Calculated properties

r2SCAN with HSE06 band edges predicts that P on Zr's site in ZrO2 [Pca21] (remark: the host's gap may be too narrow; this method missed its lab check) has a transition level above valence band (+1/-1) of 3.36 eV and a transition level below conduction band (+1/-1) of 2.14 eV. DD-r2SCAN predicts that a palladium substitutional on silicon (Pd_Si) in beta-silicon nitride (minimum-energy configuration at every charge state) (remark: the spin is unsure; not checked against measurements) has a transition level above valence band (0/-1) of 1.82 eV, a pressure coefficient of the transition level's height above the valence band (0/-1) of 25 meV/GPa and a pressure coefficient of the transition level's depth below the conduction band (0/-1) of -11 meV/GPa. HSE06 predicts that substitutional sulfur on the tungsten sublattice of a suspended 2H-WS2 monolayer at 2% compressive biaxial strain (remark: an unsure charge correction; such values missed their lab check) has a transition level above valence band (-1/-2) of 2.74 eV, a transition level below conduction band (-1/-2) of -0.19 eV and a transition level relative to the vacuum level (-1/-2) of -3.30 eV. HISS predicts that a lead substitutional on hafnium (Pb_Hf) in monoclinic hafnium oxide [#14] (net magnetization 0 μB (q = 0), 1 μB (q = -1)) (remark: one charge is never the lowest (negative U); this method missed its lab check) has a transition level above valence band (0/-1) of 4.03 eV and a transition level below conduction band (0/-1) of 2.55 eV. G0W0@r2SCAN + r2SCAN relaxation energies predicts that Bi on Al's site in wurtzite AlN [P63mc] (remark: spin-orbit coupling matters here, and is left out; an unsure finite-size correction; the host's gap may be too narrow; not converged with the cell's size; not checked against measurements) has a transition level above valence band (+2/+1) of 2.11 eV. G0W0@r2SCAN + r2SCAN+rVV10 relaxation energies gives a barium substitutional on tungsten (Ba_W) in 2H-tungsten diselenide [#194] (remark: not converged with the cell's size; not checked against measurements) a transition level above valence band (0/-1) of 0.39 eV and a transition level above valence band (-1/-2) of 1.03 eV. r2SCAN gives an iron substitutional on indium (Fe_In) in indium phosphide (net magnetization 5 μB (q = 0), 4 μB (q = -1)) (remark: this level is far from its measurements; this method missed its lab check) a transition level above valence band (0/-1) of 0.71 eV and a transition level below conduction band (0/-1) of 0.32 eV. As measured, InP (F-43m) has a defect level above the valence band of 0.7 eV (for Fe, deep acceptor) and a defect level below the conduction band of 0.65 eV (for Fe, deep acceptor, substitutional Fe). DD-PBE0 on r2SCAN geometries predicts that an extra Y atom in hydrogenated amorphous silicon nitride (SiN:H) with 20% H (mean over cells' lowest sites) (remark: not checked against measurements; the glass is a bond-switching model; the guest binds to a flaw of the glass in some cells) has a transition level above valence band (+1/0) of 4.59 eV. G0W0@r2SCAN + r2SCAN relaxation energies gives fluorine at an interstitial site (F_i) in alpha-alumina [#167] (remark: a lower state may be missing; the host's gap may be too narrow; the carriers probably lie mostly on the host's atoms; not converged with the cell's size; not checked against measurements) a transition level above valence band (+2/+1) of 0.93 eV and a transition level above valence band (+1/-1) of 3.05 eV. HSE06 predicts that interstitial silicon (Si_i) in 4H-silicon carbide (net magnetization 1 μB (q = +3), 0 μB (q = +2)) (remark: one charge is never the lowest (negative U)) has a transition level above valence band (+3/+2) of 0.87 eV and a transition level below conduction band (+3/+2) of 2.27 eV. r2SCAN predicts that an indium monovacancy (V_In) in IGZO [#10] (ordered-cation cell, In site, coordination number 6 (O), d_avg = 2.19 Å, M = 1 μB (q = -2), M = 0 μB (q = -3)) (remark: this method missed its lab check) has a transition level above valence band (-2/-3) of 0.71 eV and a transition level below conduction band (-2/-3) of 1.09 eV. r2SCAN predicts that Cd on Si's site in zinc-blende SiGe [F-43m] (an ordered alloy, net spin 1 μB at charge -1 and 0 μB at charge -2) (remark: less sure for a partly filled level; this method missed its lab check) has a transition level above valence band (-1/-2) of 0.42 eV and a transition level below conduction band (-1/-2) of 0.35 eV.